* aqueous-phase [Pd(NH₃)₃(OH)]+, sq. planar, 2S + 1 = 1: ωB97M-V/SMD//B3LYP-D4 with no outer waters lowest Wiberg bond order from Pd to ammonia 0.36, highest Wiberg bond order from Pd to ammonia 0.37, bond order between palladium and coordinated OH⁻ from Wiberg analysis 0.43